Simulation summary

PET-OMat-S (machine-learned potential) predicts that Ni2In3Au5Ag2 [Imm2] (remark: doubtful: the cell and its end members may not have kept one structure) has a ΔH_mix relative to NiAu4Ag (P4/mmm) and NiIn4Ag (P4/mmm) of -93.57 meV/atom.